Computed values

An F atom (bonded to 3 Zn of the surface) of reacted F2 (split into 2 × F (on Zn)) on fluorinated wurtzite ZnO(101̄0) with 11.9 F per nm² (adsorbed at a surface density of 0.75 × 10¹⁴ per cm²) was studied in r2SCAN on r2SCAN+rVV10 geometries (remark: the surface is metastable, as it has a lower form; other products may be lower), where its Bader charge of F (ground state) equals -0.75 e, its Bader charge of F (with the core hole, counting its charge) equals -0.04 e and its adsorbate's gain of Bader electrons with the core hole (which overstates the charge transfer) equals 0.28.
gaseous Ir(OH) (name: hydroxoiridium) was studied in G0W0@ωB97X-D3(BJ)//ωB97X-D3(BJ) (remark: not checked against measurements), where its binding energy of occupied level 7 (counted from the highest, with levels of like energy grouped) equals 10.6 eV, its binding energy of occupied level 8 (counted from the highest, with levels of like energy grouped) equals 11.9 eV, its binding energy of occupied level 9 (counted from the highest, with levels of like energy grouped) equals 13.2 eV, its binding energy of occupied level 10 (counted from the highest, with levels of like energy grouped) equals 13.5 eV, its binding energy of occupied level 11 (counted from the highest, with levels of like energy grouped) equals 16.8 eV and its binding energy of occupied level 12 (counted from the highest, with levels of like energy grouped) equals 30.5 eV.
Within r2SCAN+rVV10, a substrate-free Hf₀.₅Zr₀.₅O₂ film 8 cation layers thick, cut parallel to the (100) plane of the tetragonal P42/nmc crystal (cations ordered in alternating Hf and Zr planes, 1 H₂O added to each face of the 37 Å² surface cell, Miller indices for a 3.6 × 3.6 × 5.2 Å cell) (remark: not checked against measurements; it may have no barrier to the lower form; sensitive to the arrangement of H; only metastable; the k-mesh can miss a band edge) is found to have an electron affinity (from the bulk band edge, mean of both faces) of 1.98 eV.
A Be–vacancy defect pair (Be_B–V_N) in h-boron nitride (at the measured lattice, charge -1, spin 1/2, about C2v symmetry, nucleus: Be with 2 N at 1.58 Å, part of the defect, 2.23 Å from the atom with the most spin) was studied in PBEsol on HSE06 geometries (remark: the sign means little, as η is near 1), where its quadrupole coupling eQVzz/h of ⁹Be equals 1.75 MHz.
Within binary-encounter-Bethe (BEB) theory on Hartree-Fock orbitals with an ωB97M-V threshold, gaseous Nb(O)H(OiPr)2 (name: hydridodiisopropoxooxoniobium) (remark: not checked against measurements) is found to have a peak total electron-impact ionization cross section of 23.3 Å² and an electron energy at the peak of the ionization cross section of 84 eV.
An O atom (of a hydroxyl; neighbours In at 2.12 Å (which has 5 O), Zn at 2.24 Å (5 O), In at 2.28 Å (6 O); H at 1.009 Å; 1.01 Å from the defect) at interstitial H (charge +1; as a hydroxyl; nearest metals Zn at 2.5 Å, In at 2.7 Å, In at 2.7 Å, In at 2.7 Å and Zn at 2.9 Å) in amorphous phase of In-Ga-Zn-O with 2:1:3 cation stoichiometry was studied in r2SCAN with half a core hole (remark: such values missed their lab check; a learned potential made the glass; includes a lasting rearrangement of the glass), where its shift of the onset of the O K-edge absorption (relative to the same atom without the defect) equals 1.83 eV and its shift of the centroid of the O K-edge absorption (relative to the same atom without the defect) equals 1.69 eV.
Within RPBE ΔSCF on r2SCAN+rVV10 geometries, a C atom (bonded to 3 H and C) of intact adsorbed AlH3(NEtMe2) on bare Cu(111) (coverage 1.14 per nm²) (remark: its lab check passed, but had no case like this; at best metastable, as a reacted form is lower; the hole is probably overscreened in this small cell; a charge-transfer final state, so the main line may lie higher) is found to have a core-level C 1s binding energy (from the Fermi level, calibrated to one measured line) of 285.99 eV.
Within LC-ωPBE, a near-interface dangling-bond defect on a Si atom bonded to three other Si atoms, in HfO₂/SiO₂ on (001) silicon (0.6 Å into the Si from interface 4, the lower (001) face of Si against SiO2, total charge 0, reaction: Si• + H2 → Si-H + H) (remark: one path at one site in one model; an end point may not be fully relaxed; the same calculation in HSE06 missed its lab check) is found to have a reaction energy from separated reactants to separated products of 1.09 eV.
Within r2SCAN+rVV10, the etch step (*Ge)GeH2F + H2O(g) → *GeH + GeH2F(OH)(g) (H2O breaking the last Ge-Ge back bond) on H-terminated Ge(111) (one H per surface Ge atom) (simulation cell of 1.25 nm²) (remark: its k-points omit Γ, so the gap may be too wide) is found to have a highest occupied level of the slab (before the step, relative to vacuum) of -4.82 eV, a lowest unoccupied level of the slab (before the step, relative to vacuum) of -3.34 eV and a highest occupied level of the slab (after the step, with any gaseous product gone, relative to vacuum) of -4.69 eV.
the gas-phase dissociative electron attachment e⁻ + MoCl3(NCMe)2 → MoCl2(NCMe)2⁻ (rearranged) + Cl (NCMe: acetonitrile) was studied in PBE0-D3(BJ)//ωB97X-D3(BJ) (remark: not checked against measurements), where its thermochemical threshold energy at 0 K equals 1.51 eV.
Within r²SCAN, a (101̄0) slab of ZrB₂ (zirconium boride) (space group No. 191) (AlB₂-type, 16.5 Å thick, relaxed p(1×1) cell, d(cut) = 0.91 Å, B termination opposite Zr termination, Zr side, B at 0.85 Å below the surface-most atom) (remark: r2SCAN probably overstates the clean faces' magnetism) is found to have an outward displacement from the bulk site of 0.00 Å, a lateral displacement from the bulk site of 0.00 Å, a Bader charge of -1.26 e and a shortest B-B distance of 1.82 Å.
Substitutional W on the Si site at a perfect 60° dislocation in Si (elemental silicon) (space group No. 227) (Burgers vector 1/2⟨110⟩, line along ⟨110⟩, glide plane (111), core structure: glide set, with a 5/7 ring and its core atoms paired along the line, one defect per 15.4 Å of line) was studied in r²SCAN, where its distance from W to its nearest atom (in the bulk, charge 0) equals 2.44 Å, its Löwdin charge of W (in the bulk, charge 0) equals 0.45 e, its Hirshfeld moment of W (in the bulk, charge 0) equals 1.46 μB and its relaxation volume (in the bulk, charge 0) equals 6.2 Å³.
vapor-phase GeH₂ insertion into a bond of HfI₄ producing Hf(GeH₂I)I₃ was studied in ωB97X-D3(BJ) (remark: the bond is only partly broken in the product), where its Hirshfeld charge on the Hf in the product equals 0.32 e and its Hirshfeld charge on the Ge in the product equals 0.15 e.
Within RPBE//rev-vdW-DF2, the decomposition of *HCOOH to *HCO and *OH on CH₂CHCHCH₂-modified Ru(0001) (CH₂CHCHCH₂ coverage 2.0 nm⁻²) (in-plane cell area 1.02 nm²) (remark: not checked against measurements; an adsorbed state may be short-lived) is found to have a reaction energy (each species adsorbed separately) of -0.09 eV.
near-interfacial V_O defect with one Cl atom added, a-La₂O₃ on a-SiO₂ (0.5 Å into the a-La₂O₃ from interface 1) was studied in r²SCAN (remark: one site in one model; not checked against measurements), where its passivation reaction energy (negative if exothermic) exchanging atoms with Cl2 molecules (Fermi level at mid-gap of amorphous La2O3) equals -2.48 eV and its passivation reaction energy (negative if exothermic) from HCl, releasing 1/2 H2 (Fermi level at mid-gap of amorphous La2O3) equals -1.51 eV.
Within r2SCAN+rVV10//rev-vdW-DF2, the decomposition of chemisorbed or physisorbed SiHF₂ to surface-bound SiHF and F on Co/Si-terminated CoSi₂(110) (remark: not checked against measurements) is found to have a reaction energy (each species adsorbed separately) of 0.43 eV.
Within r2SCAN+rVV10, an O atom (in C4H13N2OSn; bonded to H and Sn, and to Hf of the surface) of the adsorbed product of the step O-Sn(NMe2)3* + H2O → O-Sn(NMe2)2(OH)* + HNMe2 (earlier: Sn(NMe2)4 binds at O-H and loses NMe2 as HNMe2) on hydroxylated (1̄11) face of monoclinic-phase HfO₂ bearing 2.3 terminal and 2.3 bridging OH groups per square nanometer (adsorbed at a surface density of 0.76 × 10¹⁴ per cm²) (remark: the product may have lower forms) is found to have a bond length O-H of 0.96 Å, a bond length O-Sn of 2.07 Å, a bond length O-Hf (to the surface) of 2.18 Å and a height above the adsorbate-free surface's top heavy atom of 0.5 Å.
a polar Pca2_1 ZrO₂(001) slab between the Ti faces of two TiN(111) electrodes shorted together (8 cation planes thick, rock-salt TiN strained to fit the film, abrupt single-domain model, polarization counted from cubic fluorite, with 1/2 O removed and 1/2 N added for each outermost cation at its top interface, polarized away from the top interface) was studied in LDA on r2SCAN+rVV10 geometries (remark: not checked against measurements; a band edge is near the Fermi level in r2SCAN+rVV10, so carriers may spill into the film; electrons in the film probably pin an interface's barrier; a band edge is near the Fermi level in r2SCAN+rVV10, so carriers may spill into the film in the reference capacitor; electrons in the film probably pin an interface's barrier in the reference capacitor), where its shift of the top interface's electron barrier from the stoichiometric interface's equals 0.11 eV.
the reaction Mo((CH3)3CN)2(N(CH3)2)2* → Mo((CH3)3CN)2(N(CH3)2)* + N(CH3)2* on Mo/Si-terminated tetragonal MoSi2(110) was studied in rev-vdW-DF2 (remark: this method missed its lab check; only an estimate, as no saddle converged), where its activation barrier from the adsorbed reactant equals 0.53 eV and its energy of the transition state relative to the gas-phase reactant equals -2.66 eV.
Within r2SCAN on HSE06 geometries, Ta at the Al position in AlN (aluminium nitride) (charge 0, spin 1, about C3v symmetry, nucleus: Al with 4 N at 1.87 to 1.92 Å, 2.88 Å from the atom with the most spin, mean of 3 alike) is found to have a quadrupole coupling eQVzz/h of ²⁷Al of -3.38 MHz and a net spin on the atom (in its Voronoi cell) of 0.034 electrons.
Within ωB97M-V/SMD//B3LYP-D4, Si nitride Si-N scission by H₃PO₄ (SiF₃-NHSiH₃ cluster, aqueous phase) (1 extra explicit H2O, 1 M etchant, associative mechanism) (remark: this method missed its lab check) is found to have a Gibbs energy of the reactant complex relative to the separated reactants (25 °C) of 22.2 kJ/mol, a Gibbs energy of the first transition state relative to the separated reactants (Si-O forms, 25 °C) of 28.6 kJ/mol, a Gibbs energy of the first intermediate relative to the separated reactants (adduct, 25 °C) of 7.8 kJ/mol, a Gibbs energy of the second transition state relative to the separated reactants (H transfer, 25 °C) of 24.1 kJ/mol, a Gibbs energy of the second intermediate relative to the separated reactants (adduct, 25 °C) of -11.2 kJ/mol and a Gibbs energy of the third transition state relative to the separated reactants (Si-O forms, 25 °C) of 1.3 kJ/mol.
Diffusion of the S_O-V_O complex in MgO (magnesia) (path: the lowest for long-range travel, charge 0) was studied in HSE06 (remark: a rival form or path lies close; not checked against measurements), where its lowest principal value of the saddle's elastic dipole less the ground state's orientation average (positive if it expands the crystal) equals 0.1 eV, its middle principal value of the saddle's elastic dipole less the ground state's orientation average (positive if it expands the crystal) equals 4.2 eV and its highest principal value of the saddle's elastic dipole less the ground state's orientation average (positive if it expands the crystal) equals 21.9 eV.
An In atom (neighbours O at 1.98, 1.99, 2.08 and 2.10 Å; nearest metal In at 3.20 Å; 5.45 Å from the defect) at an O vacancy holding one H (charge 0; as H on metal; the missing O was bonded to 2 In and 1 Ga; nearest metals Ga at 2.1 Å, In at 2.4 Å, In at 2.8 Å, In at 3.2 Å and In at 3.5 Å) in amorphous phase of In-Ga-Zn-O with 10:1:1 cation stoichiometry was studied in LAK on r2SCAN geometries (remark: a learned potential made the glass; it may ionize in a larger cell; this form is never the stable one in HSE06), where its net s spin on the atom (in its PAW sphere) equals 0.002 electrons, its net p spin on the atom (in its PAW sphere) equals -0.002 electrons and its net d spin on the atom (in its PAW sphere) equals 0.000 electrons.
The recoil ejection of GaCl from the surface of initially clean a-InGaZnO₄ carrying 6.0 HCl per square nanometre (kick along the outward normal to the group GaCl as a whole with ligands that it shared with its neighbours, which has 4 Ga-O and 1 Cl-Zn bonds to the surface and whose Ga lies 3.52 Å below the highest atom, 1.16 nm² cell at 0 K) was studied in r²SCAN (remark: a learned potential made the glass), where its mean Bader charge of the Zn bonded to it (before the kick) equals 1.19 e.